First-principles data

Cu(acac)2 adsorbed on Al-terminated θ-CuAl2(001) precovered with 15.9 Al per nm², 1.83 nm² cell, acac: acetylacetonate by rev-vdW-DF2 (remark: this method missed its lab check on clean surfaces; a bond is so stretched that an adsorbate may be little more than its pieces; an adsorbed state may be short-lived; it may split as it lands; the surface itself rearranges; the clean surface was searched harder than the layer) => change in adsorption energy from the clean surface (positive if weaker) 0.32 eV
otherwise uncovered (10-10) surface of GaN, reaction N2H4(g) + H* → N2H3* + H2(g) (exchange with a surface group; the molecule's H atom bonds to the surface group's H atom, and the rest of the molecule stays on the surface) at a surface Ga atom, slab model with a 1.32 nm² lateral cell by rev-vdW-DF2//r2SCAN+rVV10 (remark: not checked against measurements) => activation barrier (from the adsorbed state) 1.86 eV, transition-state energy (relative to the separated reactants) -0.16 eV, reverse barrier (from the adsorbed products) 0.48 eV
InGaZnO4 (P2/m), pair made of a substitutional Li impurity at the Zn site and a substitutional W impurity at the In site, Ga and Zn ordered in rows, charge +1, spin 1/2, on the In site with 6 O at a mean 2.19 Å, about C1 symmetry, nucleus: In with 6 O at 2.14 to 2.26 Å, 3.34 Å from the atom with the most spin by DD-PBE0 on HSE06 geometries (remark: sensitive to the k-mesh) => quadrupole coupling eQVzz/h of ¹¹⁵In 158 MHz, net spin on the atom (in its Voronoi cell) 0.016 electrons
polar orthorhombic (Pca21) HfO2 with Al on 3.12% of the cation sites and H on 1.56% of the anion sites, stress-free, one quasi-random Hf31AlO63H cell by GGA-PBEsol (remark: not checked against measurements) => Hill bulk modulus 213 GPa, Hill shear modulus 110 GPa
NbSi2 (P6222), vacancy-mediated Ir diffusion, substitutional on the Nb site, paired with V_Nb by optB86b-vdW on r2SCAN geometries (remark: not checked against measurements; an upper bound; activation energies built on it missed their lab check) => migration barrier (along [010]) 4.85 eV, upper bound on the migration barrier (in all three dimensions) 5.00 eV, top of the highest hop in which the guest moves (above the lowest guest-vacancy pair) 4.18 eV
hexagonal La2O3 (P-3m1), Y on La's site next to interstitial O, in its lowest form at each charge by HSE (remark: not checked against measurements) => change in formation energy at a hydrostatic volume change of -1.5% (charge +2, Fermi level at the valence band top) 180 meV, change in formation energy at a hydrostatic volume change of +1.5% (charge +2, Fermi level at the valence band top) -179 meV, change in formation energy at +2% biaxial strain in the (001) plane (charge +2, Fermi level at the valence band top) -171 meV, change in formation energy at -1% strain under uniaxial stress along [100] in the most favourable orientation (charge +2, Fermi level at the valence band top) 80 meV, change in formation energy at +1% strain under uniaxial stress along [100] in the most favourable orientation (charge +2, Fermi level at the valence band top) -16 meV
gas-phase protolysis Rh(EtCp)(cod) + HI → Rh(cod)I + EtCpH, EtCpH: 1-ethylcyclopentadiene, cod: 1,5-cyclooctadiene by ωB97M-V//ωB97X-D3(BJ) (remark: this method missed its lab check on transition metals' reaction enthalpies) => reaction enthalpy at 298 K 60.2 kJ/mol, Gibbs energy of reaction at 100 °C and 1 bar 38.9 kJ/mol, Gibbs energy of reaction at 200 °C and 1 bar 33.4 kJ/mol, Gibbs energy of reaction at 300 °C and 1 bar 28.0 kJ/mol, Gibbs energy of reaction at 400 °C and 1 bar 22.8 kJ/mol
hydroxylated monoclinic HfO2(-111) with 2.3 terminal and 2.3 bridging OH/nm², reaction CoCp(CO)2 → Co(C5H5)(CO)* + CO (neutral ligand's displacement), slab model with a 1.31 nm² lateral cell by r2SCAN+rVV10 => zero-point correction to the adsorption energy before reaction 0.04 eV, zero-point correction to the reaction energy (from the separated reactants to the separated products) -0.06 eV
Cu (Fm-3m), vacancy-mediated La diffusion, substitutional on the Cu site, paired with V_Cu by RPBE on r2SCAN geometries (remark: the same calculation in r2SCAN missed its lab check on differences between solutes) => activation energy of diffusion with equilibrium vacancies 0.93 eV, activation energy of diffusion at a fixed vacancy concentration -0.03 eV
a-InGaO (In:Ga = 1:5), O atom (bonded to 3 Ga at 1.85 to 1.90 Å) (the 2nd highest in coupling of 3 such), quenched, defect-free, sample ID 7 by HSE06 on r2SCAN geometries (remark: such values missed their lab check; a learned potential made the glass) => quadrupole coupling C_Q of ¹⁷O 6.09 MHz
a-InGaO (In:Ga = 1:2), 24 In atoms, quenched, defect-free, sample ID 6 by r²SCAN (remark: such values missed their lab check, which had only other elements; a learned potential made the glass) => mean size of the quadrupole coupling C_Q of ¹¹⁵In (over all) 211 MHz, mean size of the quadrupole coupling C_Q of ¹¹⁵In (over the 9 bonded to 5 O) 255 MHz, mean size of the quadrupole coupling C_Q of ¹¹⁵In (over the 14 bonded to 6 O) 193 MHz
ZnO (P63mc), Hg on Zn's site at the perfect basal screw dislocation, Burgers vector 1/3⟨11-20⟩, line along ⟨11-20⟩, core structure: shuffle set, in the middle of a six-membered ring, one defect per 12.9 Å of line by r²SCAN => distance from Hg to its nearest atom (at the core, charge 0) 2.23 Å, Löwdin charge of Hg (at the core, charge 0) 1.25 e, distance of its best site from the core's centre (charge 0) 1.3 Å, excess Voronoi volume of its best site in the clean core (charge 0) -0.4 %
Si dangling bond back-bonded to two Si and one O near the HfO2/Si(001) interface, 0.6 Å into the Si from interface 2, the lower (001) face of Si against HfO2, total charge 0, reaction: Si-H + HF → Si-F + H2 by RPBE + transition-state theory with a kT/h prefactor (remark: one path at one site in one model; not checked against measurements) => log10 of the zero-point-corrected forward rate per second (at 125 °C) 2.7, log10 of the zero-point-corrected forward rate per second (at 400 °C) 7.1, log10 of the zero-point-corrected reverse rate per second (at 125 °C) -14.5, log10 of the zero-point-corrected reverse rate per second (at 400 °C) -3.1
hydroxyl-covered (0001) face of alpha-Al2O3 bearing 15.3 bridged OH groups per square nanometre, N atom (in NH; bonded to H, and to O of the surface; donating an H bond to O) of reacted atomic N (turned into NH (with H from the slab, on O)), at a coverage of 0.73/nm² by PBEsol ΔSCF on r2SCAN+rVV10 geometries (remark: its lab check passed, but had no case like this; other products may be lower; less sure, as electrons probably drifted into a level that the hole pulls down; about the mean of a spin-split line) => core-level N 1s binding energy (from the vacuum level of the adsorbate-free surface, calibrated to one measured line) 403.54 eV
gas-phase ligand-exchange reaction WH2Br3 + BH3 → WH3Br2 + BH2Br by CCSD(T)//ωB97X-D3(BJ) (remark: not checked against measurements; strong spin-orbit coupling is left out) => reaction enthalpy at 298 K 28.9 kJ/mol
elementary step SiHCl3* → SiCl3* + H* on NiSi(111) (Ni/Si termination, Cl precoverage 6.9 nm⁻²), slab area 1.16 × 10⁻¹⁴ cm² per cell by harmonic transition-state theory on RPBE//rev-vdW-DF2 (remark: the barrier may be too high, as the path starts above the reactants' lowest state; the layer rearranges into a higher form than its reference, and a lower one may exist; may be too fast, as any rise to the separated fragments isn't counted; the reactant is unbound in this method, so this means little) => log10 of the forward rate constant in s⁻¹ (200 °C) -8.7, log10 of the forward rate constant in s⁻¹ (300 °C) -5.1, log10 of the forward rate constant in s⁻¹ (400 °C) -2.6
bare W(110) slab, surface W atom (bonded to H and 10 W; level with the adsorbate-free surface's top heavy atom; one of 3 alike) beside reacted SiH2(NEt2)2 (split into C8H21N2Si (on W) and H (on W)), at a coverage of 0.67/nm² by r2SCAN+rVV10 (remark: other products may be lower) => bond length W-H 2.03 Å, shortest bond length W-W 2.69 Å, longest bond length W-W 3.14 Å
Ti-doped ZnO (P63mc, 1.39% of Zn sites substituted, 5.9×10²⁰ cm⁻³), periodically repeated neutral dopants, lattice constants fixed at the undoped r2SCAN values, no SOC by TASK on r2SCAN geometries (remark: the same calculation in HSE06 missed its lab check) => optical effective mass of the electrons 0.474 m_e, unscreened plasma energy 1.85 eV
MgZn3Se4 (P-43m), interstitial Na, alloy with ordered site occupancies by r2SCAN with HSE06 band edges + a hydrogenic model with r2SCAN's band mass (remark: a lower state may be missing; the host's gap may be too narrow) => transition level above valence band (+1/0) 2.61 eV, transition level below conduction band (+1/0) 0.03 eV
TiSi2 (Fddd), iridium atoms randomly occupying titanium lattice sites, 9% of Ti sites, equivalent to 2.9 per 100 total lattice sites, no thermal vibrations, isotropic average by PBEsol + Kubo-Greenwood => residual resistivity 111 μΩ cm, residual resistivity per defect concentration 39 μΩ cm per % of sites
reaction Ru(acac)3* → Ru(CH3C(O)CC(CH3)O)(acac)2* + H* on Al-terminated RuAl(100) precovered with 1.9 CH3CH(CH2)CH3 per nm², 1.61 nm² cell, acac: acetylacetonate by r2SCAN+rVV10//rev-vdW-DF2 (remark: the same calculation in rev-vdW-DF2 missed its lab check on clean surfaces' barriers; any barrier to entering the layer is left out) => energy of the transition state relative to the gas-phase reactant -1.26 eV
gaseous Zr(tBu)Cl3, name: (tert-butyl)trichlorozirconium by binary-encounter-Bethe (BEB) theory on G0W0 levels//ωB97X-D3(BJ) (remark: not checked against measurements) => electron-impact ionization rate coefficient (Maxwellian electrons, kT = 2 eV) 5.3e-16 m³/s, electron-impact ionization rate coefficient (Maxwellian electrons, kT = 3 eV) 4.9e-15 m³/s, electron-impact ionization rate coefficient (Maxwellian electrons, kT = 5 eV) 3.4e-14 m³/s, electron-impact ionization rate coefficient (Maxwellian electrons, kT = 10 eV) 1.8e-13 m³/s
clean Ge(111)-2×2 with adatoms, reaction AlCl3(g) → AlCl2* + Cl* (dissociative adsorption; AlCl2 goes to the Ge rest atom and Cl to the Ge adatom) at an adatom and the nearest rest atom (bare Ge and bare Ge), 1.66 nm² cell by rev-vdW-DF2//r2SCAN+rVV10 (remark: not checked against measurements) => adsorption energy before reaction (negative if bound) -1.43 eV, reaction energy (from the separated reactants to the product) -0.55 eV
β-Si3N4(0001) with 6.0 NH2 and 6.0 NH per nm², band of the free N-H stretch of hydrogen-bonded NH2 bonded to Hf and Si (the higher in wavenumber of 2 such; one mode per cell) at the reacting site after the step N-HfCl(NH2)2* + NH3 → N-Hf(NH2)3* + HCl (earlier: HfCl4 binds at N-H and loses Cl as HCl, then NH3 replaces the grafted group's Cl with NH2, releasing HCl (twice)), 1.5 nm² cell by GGA-PBEsol (remark: not checked against measurements; the product may have lower forms; rough, from few k-points) => infrared intensity (per cell, summed over both in-plane directions) 25 km/mol
Au(100) + 3.0 F/nm² (adsorbed on the bare surface), periodic surface cell, 1.34 nm² in area by r2SCAN+rVV10 (remark: from a provisional projection) => mean F-Au ICOHP (added F bonded to 2 Au) -1.31 eV, mean F-Au bond order ICOBI (added F bonded to 2 Au) 0.17
t-HfO2:Lu (P42/nmc) with 6.25% Lu on the cation sublattice and 1.56% charge-compensating V_O on the O sublattice, in-plane lattice fixed to the polar phase's (001) plane at +2% biaxial strain, most stable orientation of this phase, one Hf30Lu2O63 special quasirandom structure by r2SCAN+rVV10 (remark: not checked against measurements; the tetragonal cell is distorted, and is tetragonal only on average) => mean optical permittivity 4.55
4H-SiC, pair made of a substitutional S impurity at the C site and a substitutional vanadium impurity at the Si site, 4H polytype, charge 0, spin 3/2, on the quasi-cubic site of C and the quasi-cubic site of Si, about Cs symmetry, nucleus: C with 3 Si at 1.81 to 1.83 Å and 1 V at 2.02 Å, 2.02 Å from the atom with the most spin by PBEsol on HSE06 geometries => isotropic ¹³C hyperfine coupling a -3.93 MHz, axial ¹³C hyperfine coupling b (A∥ = a + 2b) -1.09 MHz, net spin on the atom (in its Voronoi cell) 0.042 electrons
the gas-phase dissociative ionization e⁻ + SiI(OMe)3 → Si(OMe)3 + I⁺ + 2 e⁻ by CCSD(T)//ωB97X-D3(BJ) (remark: not checked against measurements) => thermochemical threshold energy at 0 K 13.82 eV
a-InZnO (In:Zn = 1:2), O atom (bonded to 1 In and 3 Zn at 1.93 to 2.22 Å), quenched, defect-free, sample ID 3 by HSE06 on r2SCAN geometries (remark: such values missed their lab check; a learned potential made the glass) => quadrupole coupling C_Q of ¹⁷O -1.77 MHz
W substituting for Si at the coincidence interface of Si-terminated CoSi2(111) with two sheets of graphene, one solute atom per 1.10 nm², matched at 3:7 surface cells, rotated by 10.9°, graphene strained by 0.1% and 0.1% by RPBE+D4 (remark: not checked against measurements; an idealized interface, with no sites tried inside the graphene) => segregation energy from a substitutional site in bulk CoSi2 (negative if bound) (most stable site) -0.25 eV
reaction Mo(N(CH3)2)3* → Mo(N(CH3)2)2* + N(CH3)2* on Mo/Si-terminated tetragonal MoSi2(110) by r2SCAN+rVV10//rev-vdW-DF2 (remark: this method puts whole depositions too far uphill) => reaction energy (each species adsorbed separately) 0.21 eV
a-InZnO (In:Zn = 1:3), O atom (bonded to 1 In and 3 Zn; 3.37 Å from the defect) at an O vacancy (charge 0; the missing O was bonded to 1 In and 3 Zn; nearest metals Zn at 1.5 Å, Zn at 1.5 Å, In at 2.1 Å, Zn at 2.5 Å and Zn at 3.0 Å) by LAK on r2SCAN geometries (remark: such values missed their lab check; a learned potential made the glass; it may ionize in a larger cell) => quadrupole coupling C_Q of ¹⁷O -1.31 MHz